tetragonal La5S8 (space group I-4) / r2SCAN+rVV10 / formation energy: -2.34 eV per atom
FrCm2Cl8 (space group Cmmm) / r2SCAN+rVV10 / formation energy: -2.35 eV per atom
orthorhombic K2NiI2Br2 (space group Fmmm) / r2SCAN+U+rVV10 / formation energy: -1.12 eV per atom
rhombohedral YNi4ZnAl2 (space group R-3m) / DFT-r2SCAN / formation energy: -0.46 eV per atom
CaBi(BF4)F6 (space group P21/c) / DFT-r2SCAN / formation energy: -2.90 eV per atom
monoclinic K2ThPuTe4 (space group P2/m) / r2SCAN+rVV10 / formation energy: -1.45 eV per atom
Zr5SnGe2 (space group I4/mcm) / DFT-r2SCAN / formation energy: -0.77 eV per atom
tetragonal BaRhIn6 (space group P4/mmm) / DFT-r2SCAN / formation energy: -0.46 eV per atom
hexagonal Cs4K2BiAs (space group P-6m2) / r2SCAN+rVV10 / formation energy: -0.49 eV per atom
orthorhombic Cs2PdH2 (space group Pnnm) / r2SCAN+rVV10 / formation energy: -0.29 eV per atom
monoclinic IrPd2Al8 (space group C2/m) / DFT-r2SCAN / formation energy: -0.57 eV per atom
hexagonal Ti6PtBi2 (space group P-62m) / DFT-r2SCAN / formation energy: -0.38 eV per atom
monoclinic K2Si2S5 (space group C2/c) / r2SCAN+rVV10 / formation energy: -1.17 eV per atom
monoclinic ordered K0.5Li0.5FeI4 (space group C2/m) / r2SCAN+U+rVV10 / formation energy: -0.65 eV per atom
trigonal ZrRu3Ga2 (space group P-3m1) / DFT-r2SCAN / formation energy: -0.55 eV per atom
Zr2Co2Zn3 (space group C2/m) / DFT-r2SCAN / formation energy: -0.22 eV per atom